Computed values

Ru2Si(010) [Pnma]/ZrCoBi(110) [F-43m] interface
functional: r²SCAN+rVV10 with HSE06 band edges
remark: this method failed a lab check: a barrier's change between two metals on one substrate
E_c − E_F at the interface: 0.419 eV
E_F − E_v at the interface: 0.876 eV

GaN/a-Mg2Nb2O7 interface
functional: r2SCAN
remark: a learned potential made the glass
density of the insulating layer: 3.90 g/cm3
ion-clamped dielectric constant of the insulator: 3.60